Formula & Space group & Functional & Result \\
\hline
Li$_{6}$OsN$_{4}$ & P4$_{2}$/nmc, #137 & DFT-PBEsol & B$_{0}$ 86 GPa \\
KLiBeH$_{4}$ & Pnma, #62 & DFT-r2SCAN & mean atomic volume 13.1 Å^3/atom \\